First-principles data

Task: estimate the DFT (PBE) result for ZrTiSi4 in F222 (+1.6% biaxial strain in the (010) plane).
Answer: cell volume per atom 15.9 Å³ per atom

Task: estimate the SevenNet-l3i5 (machine-learned potential) result for orthorhombic AgAlCuPt in #47 (ε_[010] = +1.6%, uniaxial).
Answer: cell volume per atom 14.8 Å³ per atom

Task: estimate the DFT (PBE) result for orthorhombic CdCoIn3Pr in #63.
Answer: cell volume per atom 22.8 Å³ per atom

Q: What does DFT (PBE) give for orthorhombic CoFe4 in #69?
A: The cell volume per atom is 11.5 Å³ per atom.